Simulation summary

With mBEEF, we obtain for a (001) film of VFe2Pt2 (about 8 Å thick ({110} on the underlying tetragonal axes), with Ir for the outermost Pt) (remark: doubtful) a net magnetization of 1.02 Bohr magnetons per atom.

With HSE06+D3, we obtain for a 2D form of PtS2Cl2 in C2/m, no. 12 (3 monolayers) a cleaving energy of 0.21 J/m^2.